Crystal & System & Theory & Remark & Reaction barrier from the adsorbed state [eV] \\
\hline
TiN(111), with a full layer of O in the places of the next N, and H on one O in three & reaction O-H* + WCl5 → O-WCl4* + HCl, 0.93 nm² cell & r2SCAN+rVV10 & this method missed its lab check on barriers; a lower path may exist; crowded by its periodic images; includes a surface proton's move; other bonds change too; the adsorbed molecule is an ion & 1.15 \\